At the r2SCAN+rVV10 level, As2 Be1 K4 (R-3m) shows an energy above hull of 0.0 meV/atom, a cohesive energy of 2.51 eV/atom and a density of 2.22 g/cm³.